Simulation summary

* amorphous InGaZnO4 (cooled at 3 K/ps), Zn atom (bonded to 4 O; 3.88 Å from the defect) at interstitial H (charge +1; as a hydroxyl; nearest metals Zn at 2.4 Å, In at 2.6 Å, In at 2.7 Å, Zn at 2.9 Å and Zn at 3.0 Å): DFT-r2SCAN (remark: not checked against measurements; a learned potential made the glass; without the cell's charged background, about 0.2 eV higher per unit of positive charge; with the core hole its sign may differ) Zn 1s binding energy shift in the initial-state approximation, relative to the Zn mean in the pristine film 0.05 eV, change in the atom's initial-state Zn 1s binding energy on introducing the defect 0.05 eV
* amorphous In-Ga-Zn oxide (In:Ga:Zn = 2:2:1), Zn atom (bonded to 4 O; 3.38 Å from the defect) at interstitial H (charge +1; as a hydroxyl; nearest metals Ga at 2.4 Å, In at 2.6 Å, In at 2.7 Å, In at 3.0 Å and Ga at 3.3 Å): DFT-r2SCAN (remark: not checked against measurements; a learned potential made the glass; includes a lasting rearrangement of the glass; without the cell's charged background, about 0.2 eV higher per unit of positive charge; with the core hole its sign may differ) Zn 1s binding energy shift in the initial-state approximation, relative to the Zn mean in the pristine film -0.04 eV, change in the atom's initial-state Zn 1s binding energy on introducing the defect 0.13 eV
* amorphous In-Zn mixed oxide with a molar In-to-Zn ratio of 1:1, Zn atom (bonded to 4 O; 3.41 Å from the defect) at an O vacancy holding one H (charge +1; as H on metal; the missing O was bonded to 2 In and 1 Zn; nearest metals Zn at 1.9 Å, In at 1.9 Å, In at 2.1 Å, Zn at 3.4 Å and Zn at 3.5 Å): DFT-r2SCAN (remark: not checked against measurements; a learned potential made the glass; without the cell's charged background, about 0.2 eV higher per unit of positive charge; with the core hole its sign may differ) Zn 1s binding energy shift in the initial-state approximation, relative to the Zn mean in the pristine film 0.13 eV, change in the atom's initial-state Zn 1s binding energy on introducing the defect 0.07 eV
* amorphous In-Ga-Zn oxide (In:Ga:Zn = 1:2:1), Zn atom (bonded to 4 O; 3.55 Å from the defect) at an O vacancy holding one H (charge +1; as H on metal; the missing O was bonded to 1 In, 1 Ga and 1 Zn; nearest metals Ga at 1.8 Å, In at 2.1 Å, Zn at 2.5 Å, Ga at 2.8 Å and Zn at 3.4 Å): DFT-r2SCAN (remark: not checked against measurements; a learned potential made the glass; without the cell's charged background, about 0.2 eV higher per unit of positive charge; with the core hole its sign may differ) Zn 1s binding energy shift in the initial-state approximation, relative to the Zn mean in the pristine film -0.07 eV, change in the atom's initial-state Zn 1s binding energy on introducing the defect 0.14 eV
* amorphous In-Ga-Zn-O (In:Ga:Zn = 1:3:6), Zn atom (bonded to 4 O; 3.69 Å from the defect) at interstitial H (charge -1; as a hydroxyl; nearest metals Zn at 2.4 Å, Zn at 2.5 Å, Ga at 2.8 Å, Ga at 2.9 Å and Zn at 2.9 Å): DFT-r2SCAN (remark: not checked against measurements; a learned potential made the glass; it may ionize in a larger cell; metals trap two of the electrons, and in HSE06 such forms are almost never as stable as charge +1; without the cell's charged background, about 0.2 eV higher per unit of positive charge; with the core hole its sign may differ) Zn 1s binding energy shift in the initial-state approximation, relative to the Zn mean in the pristine film -0.15 eV, change in the atom's initial-state Zn 1s binding energy on introducing the defect -0.05 eV
* amorphous In-Ga-Zn oxide (In:Ga:Zn = 1:1:2), Zn atom (bonded to 4 O; 3.39 Å from the defect) at an O vacancy holding one H (charge +1; as H on metal; the missing O was bonded to 1 In, 1 Ga and 2 Zn; nearest metals Zn at 2.0 Å, Zn at 2.0 Å, In at 2.2 Å, Ga at 2.5 Å and Zn at 3.4 Å): DFT-r2SCAN (remark: not checked against measurements; a learned potential made the glass; without the cell's charged background, about 0.2 eV higher per unit of positive charge; with the core hole its sign may differ) Zn 1s binding energy shift in the initial-state approximation, relative to the Zn mean in the pristine film 0.30 eV, change in the atom's initial-state Zn 1s binding energy on introducing the defect 0.17 eV
* amorphous In-Ga-Zn-O (In:Ga:Zn = 2:1:1), Zn atom (bonded to 4 O; 3.73 Å from the defect) at interstitial H (charge +1; as a hydroxyl; nearest metals In at 2.6 Å, In at 2.8 Å, Ga at 2.8 Å, In at 2.9 Å and Ga at 3.1 Å): DFT-r2SCAN (remark: not checked against measurements; a learned potential made the glass; without the cell's charged background, about 0.2 eV higher per unit of positive charge; with the core hole its sign may differ) Zn 1s binding energy shift in the initial-state approximation, relative to the Zn mean in the pristine film -0.09 eV, change in the atom's initial-state Zn 1s binding energy on introducing the defect 0.17 eV
* amorphous Ga-Zn oxide (Ga:Zn = 1:5), Zn atom (bonded to 4 O; 3.69 Å from the defect) at an O vacancy (charge +2; the missing O was bonded to 1 Ga and 3 Zn; nearest metals Zn at 2.1 Å, Zn at 2.2 Å, Zn at 2.3 Å, Ga at 2.4 Å and Zn at 3.5 Å): DFT-r2SCAN (remark: not checked against measurements; a learned potential made the glass; includes a lasting rearrangement of the glass; without the cell's charged background, about 0.2 eV higher per unit of positive charge; with the core hole its sign may differ) Zn 1s binding energy shift in the initial-state approximation, relative to the Zn mean in the pristine film 0.53 eV, change in the atom's initial-state Zn 1s binding energy on introducing the defect -0.27 eV